{"compound": "Y3InGe2", "space_group": "Pnma, orthorhombic", "method": "DFT (r2SCAN)", "DOS at the Fermi level [per eV per atom]": 0.40}
{"compound": "Cr6Rh5Pt", "space_group": "Immm, orthorhombic", "method": "DFT (r2SCAN)", "DOS at the Fermi level [per eV per atom]": 1.00}